{"compound": "bare TiN(100)", "system": "tricarbonyl(trimethylenemethane)ruthenium adsorbed on a full inhibitor layer of pinacolborane (bound by HBpin → HBpin*; 2.2 per nm²), less one molecule per cell,, 1.78 nm² cell, gas at 10 Pa", "method": "transition-state theory on r2SCAN+rVV10", "remark": "not checked against measurements; its electronic state is in doubt; the inhibitors move aside, over an unknown barrier; with estimated vibrations", "log10 θeq of the intact molecule at 250 °C, neglecting reactions": -3.6}
{"compound": "amorphous HfO2 film surface with an areal OH density of 6.7/nm²", "system": "reaction SiH3Cl → SiH3* + Cl*, surface cell area 1.19 nm²", "method": "r2SCAN+rVV10", "remark": "this method missed its lab check on barriers; a lower path may exist; an adduct forms first, over the path's highest saddle; one patch of a glass that a learned potential made", "ΔE‡ (from the adsorbed state) [eV]": 0.08, "transition-state energy (relative to the separated reactants, after an earlier step) [eV]": -0.60, "transition-state energy of an earlier step on adsorption (relative to the separated reactants) [eV]": -0.34}